Simulation summary

| compound | symmetry | system | functional | remark | result |
|---|---|---|---|---|---|
| aqueous PO(OH)2-OPO(OH)2 + H3PO4 reaction (P–O cleavage, cluster model of phosphosilicate glass) | - | 3 further explicit waters, etchant at 1 mol/L, an alternative to the lowest path found, associative path | ωB97M-V/C-PCM//B3LYP-D4 | this method missed its lab check | largest free energy barrier at 25 °C measured from the reactants or any preceding minimum 107.6 kJ/mol |
| protonolysis reaction Rh(CH3O)2F4(g) + CH3OH(g) → Rh(CH3O)3F3(g) + HF(g) | - | - | transition-state theory with Eckart tunneling on PW6B95-D3(BJ)//ωB97X-D3(BJ) | the same calculation in ωB97M-V missed its lab check on rates | log10 rate constant (cm3 molecule-1 s-1, 100 °C, high-P limit) -18.1; log10 rate constant (cm3 molecule-1 s-1, 200 °C, high-P limit) -17.2; log10 rate constant (cm3 molecule-1 s-1, 300 °C, high-P limit) -16.5; log10 rate constant (cm3 molecule-1 s-1, 400 °C, high-P limit) -16.1 |
| Si vacancy near the interface of Al2O3 on the (0001) face of 4H-SiC | - | 4.0 Å into the 4H-SiC from interface 2, the C face, (000-1), of 4H-SiC against Al2O3, at a site bonded to 4 C | HSE06 hybrid DFT | one site in one model; a metastable level; the defect moves or rebonds away from this site; this method missed its lab check; includes rebonding | vertical +2 → +1 trap level referenced to the VBM of 4H-SiC 1.76 eV; lattice relaxation energy following the vertical +2 → +1 transition 0.40 eV; vertical +1 → +2 trap level referenced to the VBM of 4H-SiC 0.87 eV; lattice relaxation energy following the vertical +1 → +2 transition 0.49 eV; configuration coordinate displacement ΔQ for the +2/+1 transition 2.6 amu^½ Å |
| ZrSi2 | Cmcm | B trapped at a vacancy of Si, the lowest of the inequivalent Si sites | PBEsol on rescaled r²SCAN geometries | not checked against measurements | common logarithm of the vacancy content per matrix atom that puts half of the B in B–vacancy complexes at 100 °C -42.1; common logarithm of the vacancy content per matrix atom that puts half of the B in B–vacancy complexes at 400 °C -23.6; common logarithm of the vacancy content per matrix atom that puts half of the B in B–vacancy complexes at 800 °C -15.0 |
| monoclinic Ga2O3 | - | Br_O, charge +2, spin 1/2, on the O site with 3 Ga at a mean 1.91 Å, about C1 symmetry, nucleus: Ga with 6 O at 1.90 to 2.08 Å, 2.08 Å from the atom with the most spin | PBEsol on HSE06 geometries | this charge is never the stable one | nuclear quadrupole coupling constant (NQCC) of gallium-69 10.8 MHz; atomic spin population (Voronoi partitioning) -0.004 electrons |
| (0001) surface of β-Si3N4 covered with NH2 (6.0 nm⁻²) and NH (6.0 nm⁻²) | - | reaction N-Si(NCO)3* + NH3 → N-Si(NCO)2(NH2)* + HNCO (co-reactant's ligand exchange; following N-H* + Si(NCO)4 → N-Si(NCO)3* + HNCO; the grafted Si is bonded to one NH of the surface), 1.50 nm² cell | rev-vdW-DF2//r²SCAN+rVV10 | r2SCAN+rVV10 missed its lab check on barriers; a higher saddle may lie on the way; other bonds change too | overall barrier for reaction and desorption, taken as the largest uphill energy difference from any earlier to any later state 0.66 eV |
| wurtzite AlN | P63mc | O_N-Li_Al pair, charge -1, atom: O with 3 Al at 1.85 to 1.86 Å and 1 Li at 2.18 Å, part of the defect | r2SCAN meta-GGA | - | ground-state Bader charge of O -1.71 e |
| hydroxylated (111)-oriented slab of bixbyite In2O3 with 3.4 bridged OH groups per nm² | - | C atom (in C5H7O2; bonded to O and 2 C; one of 2 alike) of reacted acetylacetone (enol) (split into C5H7O2 (on In) and H (on O)), coverage 0.56 per nm² | r²SCAN ΔSCF on r²SCAN+rVV10 geometries | other products may be lower; less sure, as electrons probably drifted into a level that the hole pulls down | BE(C 1s) relative to E_vac of the surface prior to adsorption (single-line experimental calibration) 291.36 eV |